## CoN (space group Fm-3m, no. 225)
LAK results
N(E) within ~0.4 eV of E_F: 0.584 states/eV per atom

## MnCo2Al (space group P42/mmc)
r2SCAN meta-GGA results
remark: doubtful: the average over energy may be far from the value at the Fermi level itself, and can even change the other way
N(E) within ~0.4 eV of E_F: 0.697 states/eV per atom

## LuSe5 (space group Cmcm), at 4.5 GPa
r2SCAN+D3(BJ) results
N(E) within ~0.4 eV of E_F: 0.402 states/eV per atom

## Pb3MgHg2Te6 (space group Cmmm, no. 65), at 2 GPa
HSE06 hybrid DFT results
N(E) within ~0.4 eV of E_F: 0.241 states/eV per atom

## MnNi4Au (space group P-1, no. 2)
HSE03 results
remark: not the ground state
N(E) within ~0.4 eV of E_F: 0.322 states/eV per atom
electron spin polarization in an energy window around E_F: -25.73 %
largest atomic spin magnetic moment: 4.208 Bohr magnetons

## NbW2AlC2 (space group P6_3/mmc, no. 194)
LAK results
remark: doubtful: the average over energy may be far from the value at the Fermi level itself, and can even change the other way
N(E) within ~0.4 eV of E_F: 0.513 states/eV per atom

## Sc4Mn2Fe2Si3Ge (space group Pm, no. 6), under biaxial strain of +3% in the (010) plane, other dimensions fixed
HSE06 hybrid DFT results
N(E) within ~0.4 eV of E_F: 0.314 states/eV per atom
electron spin polarization in an energy window around E_F: -47.49 %
largest atomic spin magnetic moment: 4.050 Bohr magnetons

## KScTe4 (space group P4/nbm, no. 125)
DFT (PBEsol) results
N(E) within ~0.4 eV of E_F: 0.294 states/eV per atom
Voigt–Reuss–Hill shear modulus: 18.41 GPa
aggregate Young's modulus Y (VRH): 46.46 GPa
c11: 75.25 GPa
c12: 47.23 GPa
c13: 10.84 GPa

## TaMnNiRh (space group I-4m2, no. 119), -0.75% axial strain in the [001] direction
HSE06 hybrid DFT results
remark: doubtful: it relaxed to a cell whose proportions differ from the given one's by over 8%
N(E) within ~0.4 eV of E_F: 0.361 states/eV per atom
largest atomic spin magnetic moment: 4.259 Bohr magnetons
energy relative to the unstrained structure: 0.517 meV atom⁻¹
uniaxial stress σ (positive in tension): -1.404 GPa

## Pt3Ni5Ge3Si5 (space group Cm, no. 8), at 6 GPa
HSE06 hybrid DFT results
N(E) within ~0.4 eV of E_F: 0.221 states/eV per atom

## Y2ScNi9 (space group R-3m, no. 166), at 6 GPa
r2SCAN meta-GGA results
N(E) within ~0.4 eV of E_F: 0.783 states/eV per atom
electron spin polarization in an energy window around E_F: -25.97 %
largest atomic spin magnetic moment: 0.274 Bohr magnetons

## Chevrel-phase NpMo6Se8 (space group R-3), +1% biaxial strain in the (0001) plane
DFT (PBEsol) results
N(E) within ~0.4 eV of E_F: 0.658 states/eV per atom
electron spin polarization in an energy window around E_F: 58.53 %
largest atomic spin magnetic moment: 3.717 Bohr magnetons
energy relative to the unstrained structure: 1.550 meV atom⁻¹
mean in-plane stress (negative in compression): 1.296 GPa

## Ba2YFe3O8 (space group P4/mmm, no. 123)
vdW-DF-cx results
N(E) within ~0.4 eV of E_F: 0.420 states/eV per atom
electron spin polarization in an energy window around E_F: -41.90 %
largest atomic spin magnetic moment: 3.639 Bohr magnetons
experiment: ordered moment = 3.8 μB (for Fe, 10 K, neutron diffraction)

## Sc3Ti3Rh4In6 (space group Amm2, no. 38), same cell size and shape as Hf3Sc3Rh4In6
r2SCAN meta-GGA results
N(E) within ~0.4 eV of E_F: 0.625 states/eV per atom

## SrAcFeO4 (space group I4mm, no. 107), 120-degree spiral spin configuration
DFT (PBEsol) results
N(E) within ~0.4 eV of E_F: 0.411 states/eV per atom
largest atomic spin magnetic moment: 3.228 Bohr magnetons
energy relative to the FM-initialized state: 110.5 meV per Fe atom

## Y5Ge2O12 (space group C2/m), -2.4% uniaxial strain along [100]
r2SCAN meta-GGA results
N(E) within ~0.4 eV of E_F: 0.669 states/eV per atom
energy relative to the unstrained structure: 5.167 meV atom⁻¹
uniaxial stress σ (positive in tension): -5.194 GPa

## La8Pd2Se2S3O (space group C2/m, no. 12), at 4.5 GPa
MS-PBEl results
N(E) within ~0.4 eV of E_F: 0.567 states/eV per atom

## Re3Al5 (space group Cmmm)
optB88-vdW results
N(E) within ~0.4 eV of E_F: 0.759 states/eV per atom

## Ca2Sc3S6 (space group C2/m)
HISS results
N(E) within ~0.4 eV of E_F: 0.247 states/eV per atom

## Mo2NbSnS8 (space group Amm2, no. 38), -2.4% axial strain in the [001] direction
GFN1-xTB (tight binding) results
N(E) within ~0.4 eV of E_F: 0.550 states/eV per atom

## La4CuO7 (space group C2/m, no. 12), -0.8% axial strain in the [100] direction
r2SCAN meta-GGA results
N(E) within ~0.4 eV of E_F: 0.062 states/eV per atom
energy relative to the unstrained structure: 0.422 meV atom⁻¹
uniaxial stress σ (positive in tension): -1.076 GPa

## InCr4NiSe8 (space group F-43m, no. 216)
optB88-vdW results
remark: doubtful
N(E) within ~0.4 eV of E_F: 0.416 states/eV per atom
electron spin polarization in an energy window around E_F: 65.01 %
largest atomic spin magnetic moment: 2.849 Bohr magnetons

## Sb5AlN3As3 (space group P3m1)
r2SCAN meta-GGA results
N(E) within ~0.4 eV of E_F: 0.346 states/eV per atom

## In3Ga3N3PAs2 (space group P1, no. 1)
r2SCAN meta-GGA results
N(E) within ~0.4 eV of E_F: 0.140 states/eV per atom